Calculated properties

magnesium nickel hydride [P-421c] by r2SCAN meta-GGA → density 2.66 g/cm³, energy above competing phases 29 meV/atom, cohesive energy 2.76 eV/atom [expt.: Mg2NiH4 (C2/c): density = 2.685 g/cm³]
TiCuSb [F-43m] by r2SCAN+rVV10 → largest atomic moment 1.19 μB, magnetisation 0.00 T, size of the spin polarisation at Fermi level 0.0 %, lead of parallel spins over the best other order -108 meV per magnetic atom